DB_Si (back-bonded to 1 Ge + 1 O + 1 Si) in the near-interface region of SiO2/Si0.5Ge0.5(001) with Si0.5Ge0.5 strained in plane to Si, 0.7 Å into the Si0.5Ge0.5 from interface 2, total charge 0, reaction: Si-H + HF → Si-F + H2
functional: r2SCAN+rVV10
remark: one path at one site in one model; the products have a lower arrangement; not checked against measurements
ETS − EFS: 1.64 eV
reaction energy: -0.44 eV

reaction Ir(cod)(Cp)* → Ir(cyclo[CCH2CH2CHCHCH2CH2CH])(Cp)* + H* on Ir(211) precovered with 5.5 H per nm², 1.82 nm² cell, cod: 1,5-cyclooctadiene
functional: harmonic transition-state theory on RPBE//rev-vdW-DF2
remark: the barrier may be far too high, as the path may not begin at the reactant's lowest pose; may be too fast, as any rise to the separated fragments isn't counted
log₁₀ of the reaction probability per gas-surface collision at 300 °C, without blocking by the layer: -15.2

reaction TiCpCl3(g) + 7/2 SiH4(g) → TiSi2(s) + 3/2 SiCl2(g) + 5/2 C2H2(g) + 7 H2(g)
functional: rev-vdW-DF2
remark: this method missed its lab check, putting depositions too far uphill
electronic reaction energy ΔEr: 7.74 eV
thermodynamic driving force as ΔG of reaction at 200 °C, each gas at 1 bar: 3.12 eV
thermodynamic driving force as ΔG of reaction at 300 °C, each gas at 1 bar: 2.27 eV
thermodynamic driving force as ΔG of reaction at 400 °C, each gas at 1 bar: 1.40 eV

gas-phase ligand exchange between In(CH3)3 and SiF4 to form In(CH3)2F and SiF3CH3
functional: CCSD(T)//ωB97X-D3(BJ)
remark: not checked against measurements; its basis overbinds saddles with such heavy atoms, so the barrier is probably too low
ΔH‡ (298 K, singlet path, vs. separated reactants): 64.4 kJ/mol

CH3CH(CH3)OH(ads) → CH3CH(CH3)O(ads) + H(ads) on acetylacetonate-covered Rh(111) (1.9 ligands/nm²), 1.57 nm² cell, acac: acetylacetonate
functional: harmonic transition-state theory on r2SCAN+rVV10//rev-vdW-DF2
remark: the same calculation in rev-vdW-DF2 missed its lab check on clean surfaces' barriers; the barrier may be too high, as the path starts above the reactants' lowest state; the slab's lower magnetic state isn't used; may be too fast, as any rise to the separated fragments isn't counted
log10(k1/s⁻¹), forward step, T = 200 °C: 2.6
log10(k1/s⁻¹), forward step, T = 300 °C: 4.4
log10(k1/s⁻¹), forward step, T = 400 °C: 5.7

zirconium disilicide (#63), Na impurity, chemical-potential range limited by precipitation of the pure elements or by vacancies forming spontaneously, without other compounds as competing phases
functional: optB86b-vdW on r2SCAN geometries
remark: the same calculation in r2SCAN missed its lab check
Zr-rich equilibrium activation enthalpy of diffusion via V_Si, with its most stable site as the zero of energy: 1.13 eV
Q (V_Si mechanism, equilibrium, Si-rich, from the most stable site): 2.72 eV

amorphous Ga-Zn-O with Ga:Zn = 5:1, O atom (bonded to 2 Ga and 1 Zn; 2.79 Å from the defect) at an O vacancy holding one H (charge -1; as H on metal; the missing O was bonded to 3 Ga; nearest metals Ga at 1.8 Å, Ga at 1.8 Å, Ga at 2.5 Å, Ga at 3.4 Å and Ga at 3.7 Å)
functional: r2SCAN
remark: such values missed their lab check; a learned potential made the glass; metals trap two of the electrons
¹⁷O QCC (C_Q): 5.95 MHz
asymmetry parameter η of the electric field gradient tensor: 0.37

Ta(NtBu)(NEt2)3 adsorbed on fluorinated rutile TiO2(110), with 5.2 terminal F and 5.2 bridging F per nm², coverage 0.65 × 10¹⁴ cm⁻², molecular state
functional: r2SCAN+rVV10
remark: the gap nearly closes, so it's sensitive to the cell and method; the surface is metastable, as it has a lower form
shortest Ta-F bond length between adsorbate and surface: 2.70 angstrom
largest adsorption-induced change in Ta-N bond length: 0.123 angstrom
largest adsorption-induced change in C-N bond length: -0.015 angstrom

β-gallium oxide (#12), Be substitutional on Ga complexed with a Si substitutional on Ga, charge +1, spin 1/2, on the Ga site with 4 O at a mean 1.84 Å and the Ga site with 4 O at a mean 1.84 Å, about Cs symmetry, nucleus: Ga with 6 O at 1.90 to 2.06 Å, 2.06 Å from the atom with the most spin, mean of 2 alike
functional: HSE06
remark: the isotropic part lacks core polarization
isotropic hyperfine parameter a(⁶⁹Ga): -56.7 MHz
b(⁶⁹Ga) (axial hf term, A∥ = a + 2b): -0.91 MHz

reaction Al(MeCp)(CH3)* → Al(MeCp)* + CH3* on Al-terminated D023-ZrAl3(110)
functional: r2SCAN+rVV10//rev-vdW-DF2
remark: this method puts whole depositions too far uphill
ΔE_rxn (species adsorbed separately): -0.10 eV

amorphous In-Ga-Zn oxide (In:Ga:Zn = 2:1:1), Ga atom (bonded to 4 O; 3.85 Å from the defect) at an O vacancy with one H 3.7 Å away (charge -1; as H on metal; the missing O was bonded to 1 In, 1 Ga and 1 Zn; the metals nearest to the vacant site are In at 2.2 Å, In at 2.6 Å, Ga at 3.3 Å, Zn at 3.6 Å and Ga at 3.8 Å)
functional: r2SCAN
remark: not checked against measurements; a learned potential made the glass; it may ionize in a larger cell; metals trap two of the electrons, and in HSE06 such forms are almost never as stable as charge +1; includes a lasting rearrangement of the glass; without the cell's charged background, about 0.2 eV higher per unit of positive charge; with the core hole its sign may differ
ΔEB(Ga 1s, initial state) with respect to the pristine-film Ga average: 0.04 eV
Ga 1s binding energy shift in the initial-state approximation, relative to the same atom without the defect: 0.03 eV

zinc-blende indium phosphide (#216), Be substitutional on In complexed with antisite P on the In sublattice, charge -1, atom: P with 3 In at 2.49 to 2.51 Å and 1 P at 2.85 Å, 2.9 Å from the defect
functional: PBEsol ΔSCF on r2SCAN geometries
remark: such values missed their lab check, which had only other elements; one k-point can split like atoms by about 0.3 eV
ΔEB(P 2p) relative to the perfect crystal: -0.87 eV

bilayer of GaSe-type Ga2SeTe (Te-Ga-Ga-Se from the bottom) on SnSe2 in AbC CbbC stacking, registry given bottom first, anions in caps, strained to a shared lattice constant a
functional: optB86b-vdW
remark: not checked against measurements; rough, as the gap is nearly or fully closed
electrostatic potential step Δφ across the slab (vacuum above minus below): 136.8 mV

sapphire (alumina), Zn substitutional on Al complexed with Cu at an interstitial site, charge +1, spin 1/2, about C1 symmetry, nucleus: O with 3 Al at 1.86 to 2.07 Å, 1 Cu at 1.95 Å and 1 Zn at 2.13 Å, 1.95 Å from the atom with the most spin
functional: PBEsol on HSE06 geometries
remark: the sign means little, as η is near 1
electric quadrupole interaction constant eQV_zz/h of O-17: 2.38 MHz

zinc-blende ZnSe (#216), H at an interstitial site, total magnetic moment 1 μB for q = 0 and 0 μB for q = -1
functional: r2SCAN + one-dimensional multiphonon theory with HSE06 coupling
remark: one charge is never the lowest (negative U); one vibration describes it poorly; such values missed their lab check badly, and real capture can be far faster
electron-capture cross section of the 0 charge state at 300 K, direct multiphonon process: 1.4e-13 cm²

amorphous InGaZnO4 with 6.9 OH per nm², C atom (in C6H17HfN2O; bonded to 2 H, N and C; C-N 1.46 Å, C-C 1.53 Å) of the adsorbed product of the step O-Hf(NEtMe)3* + H2O → O-Hf(NEtMe)2(OH)* + HNEtMe (earlier: Hf(NEtMe)4 binds at O-H and loses NEtMe as HNEtMe), coverage 0.86 per nm²
functional: PBEsol ΔSCF on r2SCAN+rVV10 geometries
remark: its lab check passed, but had no case like this; one small patch, and a learned potential made the glass; the surface is metastable, as it has a lower form; the product may have lower forms
C 1s core-level binding energy (CLBE, from the surface's pre-adsorption vacuum level, aligned to one measured peak): 289.76 eV

conversion of Ru(chd)(CO)3* to co-adsorbed Ru(cyclo[CH2CHCHCHCHCH])(CO)3* and H* on Ru(10-15) covered beforehand with 5.9 CO per nm², 1.69 nm² cell, chd: 1,3-cyclohexadiene
functional: optB88-vdW//rev-vdW-DF2
remark: this method puts whole depositions too far uphill; an adsorbate's ring lies on the surface, and has nearly left its metal; an adsorbed state may be short-lived
ΔE_rxn (species adsorbed separately): -0.89 eV

slab of Si(100)-(2×1) with each dimer atom capped by one H and 6.8 caps per nm² subsequently exchanged for Br, recoil ejection of SiBr from the surface, single trajectory, recoil energy 16.44 eV, whole SiBr group kicked along the outward surface normal, 3 Si–Si bonds to the surface, group's Si atom 2.10 Å below the topmost atom, 1.18 nm² cell, 0 K
functional: r2SCAN molecular dynamics
force on SiBr at 82.05 fs (positive back toward the surface): 1.15 eV/Å
force on SiBr at 96.02 fs (positive back toward the surface): 0.71 eV/Å
force on SiBr at 110.94 fs (positive back toward the surface): 0.29 eV/Å
force on SiBr at 123.7 fs (positive back toward the surface): 0.14 eV/Å
force on SiBr at 139.19 fs (positive back toward the surface): 0.09 eV/Å

Co(0001) (clean surface), F atom (bonded to 3 Co of the surface; one of 2 alike) of reacted SF4 (split into F2S (on Co) and 2 × F (on Co)), adsorption density 1.19 nm⁻²
functional: r2SCAN on r2SCAN+rVV10 geometries
remark: other products may be lower
ground-state Bader charge of F: -0.69 e
Bader charge of F with the core hole (hole charge included): -0.06 e
adsorbate Bader electron gain in the core-hole state (overstates charge transfer): 0.40

bond scission in HCOOH* to give HCO* and OH* on Mo(110) with a pre-existing CH2CHCHCH2 adlayer of density 1.8 nm⁻², surface cell area 1.12 nm²
functional: harmonic transition-state theory on r2SCAN+rVV10//rev-vdW-DF2
remark: the same calculation in rev-vdW-DF2 missed its lab check on clean surfaces' barriers; the layer has a lower arrangement that the search missed
log10(k1/s⁻¹), forward step, T = 200 °C: 11.3
log10(k1/s⁻¹), forward step, T = 300 °C: 11.7
log10(k1/s⁻¹), forward step, T = 400 °C: 12.0
log10 of the backward rate constant in site⁻¹ s⁻¹ at 300 °C and unit coverages: -4.0

diffusion of the pair of substitutional S and a vacancy on Al sites along the coincidence interface of Al3Sc(111) with Ti-terminated TiN(111), 1:4 supercell match, relative rotation 0°, with the strain (-3.4% and -3.4%) applied to TiN
functional: PBEsol
remark: the same calculation in r2SCAN missed its lab check; an idealized interface
migration barrier Em, [10-1] direction: 1.38 eV
migration barrier Em, [-12-1] direction: 1.38 eV
excess migration barrier over bulk for the easiest direction: 0.03 eV
migration barrier in the easiest direction minus the bulk's, plus the segregation energy: -0.43 eV

nickel (#225), stretched along [111], otherwise unconstrained
functional: PBEsol
remark: past the first instability in PBEsol
lateral strain normal to both the tensile axis and [1-10] at 30% elongation: -3.3 %

amorphous In-Ga-Zn-O (In:Ga:Zn = 3:2:1), O atom (bonded to 2 Ga and 1 Zn; 3.35 Å from the defect) at interstitial H (charge -1; as a hydroxyl; nearest metals Ga at 2.6 Å, In at 2.7 Å, In at 2.8 Å, In at 3.0 Å and In at 3.4 Å)
functional: r2SCAN
remark: not checked against measurements; a learned potential made the glass; it may ionize in a larger cell; metals trap two of the electrons, and in HSE06 such forms are almost never as stable as charge +1; without the cell's charged background, about 0.2 eV higher per unit of positive charge; with the core hole its sign may differ
ΔEB(O 1s, initial state) with respect to the pristine-film O average: -0.04 eV
O 1s binding energy shift in the initial-state approximation, relative to the same atom without the defect: -0.01 eV

H-terminated Ge(110) (one H per surface Ge atom), etch step F2(g) → F (on a further Ge) + F (on a further H), with the surface's Ge-Ge and Ge-H parted, which frees HF, with the surface's Ge-Ge formed (the first reaction of F2 near the Ge-Ge back bond of (*Ge)(*GeH)GeF2; once the site has reacted with 1 HF), 1.36 nm² surface cell
functional: r2SCAN+rVV10
remark: the saddle may be that of another motion
scissile F–F bond length in the transition-state geometry: 1.41 angstrom

wurtzite zinc oxide, Li substitutional on Zn complexed with a Na substitutional on Zn, charge -1, spin 1/2, about C1 symmetry, nucleus: Na with 4 O at 2.15 to 2.28 Å, part of the defect, 2.28 Å from the atom with the most spin
functional: r2SCAN on HSE06 geometries
remark: the isotropic part lacks core polarization
a_iso(²³Na): -8.54 MHz
anisotropic HFCC b for Na-23 (A_parallel = a + 2b): 4.08 MHz

amorphous In-Ga-Zn-O (In:Ga:Zn = 2:3:1), O atom (bonded to 3 In and 1 Ga; 3.71 Å from the defect) at interstitial H (charge -1; as a hydroxyl; nearest metals Zn at 2.4 Å, Ga at 2.6 Å, In at 2.7 Å, In at 2.8 Å and Ga at 3.0 Å)
functional: r2SCAN
remark: not checked against measurements; a learned potential made the glass; it may ionize in a larger cell; metals trap two of the electrons, and in HSE06 such forms are almost never as stable as charge +1; without the cell's charged background, about 0.2 eV higher per unit of positive charge; with the core hole its sign may differ
ΔEB(O 1s, initial state) with respect to the pristine-film O average: -0.20 eV
O 1s binding energy shift in the initial-state approximation, relative to the same atom without the defect: 0.23 eV

H interstitial at the (103)[010] symmetric tilt GB in C11b WSi2, 1.00 nm² per solute atom
functional: r2SCAN
remark: not checked against measurements
segregation energy at the most stable site, relative to an interstitial site in bulk WSi2 (negative = favourable): -0.08 eV

clean Y2O3(111) (bixbyite, space group Ia-3), O atom (in C5HF6O2; bonded to C, and to Y of the surface) of reacted hexafluoroacetylacetone (enol) (split into C5HF6O2 (on Y) and H (on O)), adsorption density 0.52 nm⁻²
functional: r2SCAN on r2SCAN+rVV10 geometries
remark: other products may be lower
ground-state Bader charge of O: -1.22 e

tungsten (#229), Ni substituting for W at a ⟨100⟩ edge dislocation, dislocation with b = ⟨100⟩ lying along ⟨011⟩ in the (011) slip plane, defect–image distance 8.9 Å along the line
functional: RPBE on PBEsol geometries
remark: the same calculation in r2SCAN missed its lab check
Eb to the dislocation, positive if attractive: 2.31 eV

zinc-blende GaAs (F-43m), As on Ga's site next to Ga on As's site, charge -1, spin 1/2, about C3v symmetry, nucleus: Ga with 4 As at 2.44 to 2.46 Å, 2.46 Å from the atom with the most spin, mean of 6 alike
functional: PBEsol on HSE06 geometries
remark: this charge is never the stable one; rough, as it's sensitive to the k-mesh; the isotropic part lacks core polarization
isotropic hyperfine parameter a(⁶⁹Ga): 46.8 MHz
b(⁶⁹Ga) (axial hf term, A∥ = a + 2b): 2.28 MHz

the reaction Co(acac)3(g) + 2 SiH3N(CH3)2(g) → CoSi2(s) + 9/5 CH2CCCCH2(g) + 2 CH3NCH2(g) + 6 CO(g) + 109/10 H2(g), acac: acetylacetonate
functional: RPBE//rev-vdW-DF2
remark: this method missed its lab check, putting depositions too far uphill
electronic reaction energy ΔEr: 15.23 eV
thermodynamic driving force as ΔG of reaction at 200 °C, each gas at 1 bar: 0.62 eV
thermodynamic driving force as ΔG of reaction at 300 °C, each gas at 1 bar: -1.88 eV
thermodynamic driving force as ΔG of reaction at 400 °C, each gas at 1 bar: -4.40 eV

carbon interstitial (C_i) in the vicinity of the Al2O3–4H-SiC(0001) interface, 3.1 Å into the amorphous Al2O3 from interface 1, the Si face, (0001), of 4H-SiC against Al2O3, bonded to 1 Al + 2 O at charge +2, bonded to 4 Al at charge -4, Fermi level at the VBM of 4H-SiC, against graphite
functional: HSE06
remark: one site in one model; includes a wider rearrangement of the stack; the defect moves or rebonds away from this site; not converged with the cell's size; its depth differs with its charge; not checked against measurements
defect formation energy in charge state -4: 11.37 eV